Calculated properties

Ir on BO2-ended BaZrO3 at −1% strain, with Ca and Ge in its skin, Ru first by PBEsol slabs in finite fields → dead layer -0.00678 Å of SiO₂, capacitor's equivalent oxide thickness 1.58 Å